r²SCAN predicts that the (11-20) surface of PdNi2InSb [P3m1] (6.3 Å film) has an average DOS within approximately ±0.2 eV of the Fermi level of 0.636 states/eV per atom.
PET-OMat-S (machine-learned potential) gives Co4NiCu2(11-20) surface [R-3m, #166] (film thickness 6.2 Å) a surface energy of 2.26 J/m².
PBEsol predicts that a neutral Pt_Zr center (14-fold site) in Zr4PtCu [P4/mmm, #123] (24-atom supercell, referenced to the pure elements) has a defect formation enthalpy ΔHf of 0.00 eV.
r²SCAN gives a Fe_Sn center in Sr2SnO4 [Cmce, #64] (sublattice concentration 1/4) a net spin magnetic moment per cell of 4 μB and a maximum local spin moment of 3.310 μB.
HSE06 predicts that MgHg2S3(010) surface [Imm2, #44] (film thickness 12.3 Å) has a calculated minimum direct band gap of 2.024 eV.
r²SCAN predicts that PdNiCuIn2 [P3m1, #156] has an a of 4.312 Å and a c lattice constant of 10.61 Å.
HSE06 predicts that the (001) surface of Nb4CrN5 [I4/m] (4.3 Å film) has an E_vac − EF of 2.72 eV.
TM predicts that Zr4GaCo [I422, #97] has an average DOS within approximately ±0.4 eV of the Fermi level of 1.220 states/eV per atom.
WC gives the (100) surface of BeCN2 [I-4m2] (8.9 Å film) a calculated minimum direct band gap of 4.256 eV.
HSE06 gives the (110) surface of ScIrGa2 [Cmcm] (3.8 Å film) a calculated band gap of 0.00 eV.
r²SCAN predicts that Ag2Cr2SnS6(110) surface [C2/m, #12] (film thickness 10.3 Å) has an electron affinity (EA) of 4.95 eV.
r2SCAN+SOC predicts that a neutral V_Zr center (site 1 of 3) in Zr5Ge3 [Fmmm, #69] (supercell of 32 atoms, under germanium-rich conditions) has a defect formation enthalpy ΔHf of 0.87 eV.
PBEsol gives ordered ScP0.5Sb0.5 [C2/m, #12] an average DOS within approximately ±0.4 eV of the Fermi level of 0.308 states/eV per atom and a highest Γ-point phonon frequency of the simulation cell of 311.3 cm-1.
r2SCAN+D3(BJ) predicts that a Se_B center in chalcopyrite CuBS2 (sublattice concentration 1/10) has a substitutional energy of 3.95 eV.
PBEsol predicts that Al5P2AsSb2(11-20) surface [R3m, #160] (film thickness 4.1 Å) has a surface energy of 0.57 J/m².
r2SCAN+SOC gives ScAuCuGa(110) surface [F-43m, #216] (film thickness 8.9 Å) (remark: doubtful: it includes the strain energy of another functional's geometry) a surface energy of 1.22 J/m².
r²SCAN predicts that a neutral V_N center in K2NaAg3C6N6 [P-31m, #162] (supercell of 36 atoms) (remark: doubtful: differences from other cells or methods may come from unequal k-meshes, smearings or other settings) has a maximum local spin moment of 1.672 μB.
r²SCAN gives NaRhSe2 [R-3m, #166] a CBM effective mass of 0.31 m₀.
rMS-RPBEl predicts that a Ba_La center in La2Ir2Cu [C2/m, #12] (sublattice concentration 1/12) has an average DOS within approximately ±0.4 eV of the Fermi level of 0.571 states/eV per atom.
HSE06 predicts that a neutral F_i center in orthorhombic perovskite ScVO3 (supercell of 40 atoms) (remark: doubtful) has a calculated widest DOS gap near the Fermi level EF of 0.722 eV.
PBEsol gives a Ti_Sc center in Sc2Ni3Zn [P63/mmc, #194] (sublattice concentration 1/12) an average DOS within approximately ±0.4 eV of the Fermi level of 0.711 states/eV per atom.
r2SCAN+SOC predicts that Ti8Ta6Al [R-3, #148] has an average DOS within approximately ±0.4 eV of the Fermi level of 1.191 states/eV per atom.
r2SCAN+SOC predicts that La2Sb(001) surface [P4/nmm, #129] (film thickness 9.0 Å) has an average DOS within approximately ±0.2 eV of the Fermi level of 1.427 states/eV per atom.
HSE06 predicts that Fe substituting for Pd in PdNiGa [P4/nmm] (1 in 8) has an average DOS within approximately ±0.4 eV of the Fermi level of 0.271 states/eV per atom, a spin polarization P close to the Fermi level of -13.16 %, a net spin magnetic moment per cell of 5.071 μB and a maximum local spin moment of 3.462 μB.